First-principles data

Within DFT-HSE06, a pair made of Lu incorporated on the Hf sublattice and an interstitial Cu atom in monoclinic hafnia (P2₁/c) (charge +1, spin 1/2, about C1 symmetry, nucleus: Hf with 7 O at 2.05 to 2.20 Å and 1 Cu at 2.55 Å, 2.55 Å from the atom with the most spin) (remark: hardly checked against measurements for such a metal; the isotropic part lacks core polarization) is found to have a hafnium-177 hyperfine interaction tensor eigenvalue closest to zero of -5.03 MHz, a ¹⁷⁷Hf principal hyperfine coupling constant (middle by magnitude) of -5.37 MHz and a principal component of A(¹⁷⁷Hf) with the largest absolute value of -6.11 MHz.